Mg3Ba(110) surface (No. 225), thickness t = 11.0 Å | r2SCAN+SOC (remark: doubtful: it includes the strain energy of another functional's geometry) | E_surf: 0.48 J/m²
Co2YBGe(100) surface (No. 107), thickness t = 7.4 Å | HSE12 (remark: doubtful: it includes the strain energy of another functional's geometry) | E_surf: 2.15 J/m²
BiZnBaSb(100) surface (No. 139), thickness t = 6.8 Å | PET-OMAD-S (machine-learned potential) | E_surf: 0.55 J/m²
PtRu4Sc5(101) surface (No. 123), thickness t = 12.5 Å | HSEsol (remark: doubtful: it includes the strain energy of another functional's geometry) | E_surf: 2.49 J/m²
Co2RhNb2(100) surface (No. 127), thickness t = 10.1 Å | DFT-HSE06 (remark: doubtful: it includes the strain energy of another functional's geometry) | E_surf: 2.94 J/m²
Y2FeGa6 (Fm-3m), (111) surface, 14.8 Å film | DFT-PBEsol | E_surf: 1.21 J/m²
Al3Cu2CoZrHf2(110) surface (No. 38), thickness t = 5.6 Å | DFT-r2SCAN | E_surf: 2.37 J/m²
Co6Ti5Sc(001) surface (No. 71), thickness t = 6.3 Å | PET-OMat-S (machine-learned potential) | E_surf: 1.97 J/m²
Zn2Rh2Sr(100) surface (No. 139), thickness t = 6.4 Å | r2SCAN+D3(BJ)-ATM | E_surf: 1.42 J/m²
Ga4CuY5(101) surface (No. 123), thickness t = 13.7 Å | PET-MAD-S 1.6 (machine-learned potential) | E_surf: 1.22 J/m²
CdSnZnO3 (P21/m), (010) surface, 6.6 Å film | TM (remark: doubtful: it includes the strain energy of another functional's geometry) | E_surf: 0.78 J/m²
Co2Fe2Mn3(10-11) surface (No. 166), thickness t = 10.5 Å | DFT-PBEsol (remark: doubtful) | E_surf: 3.22 J/m²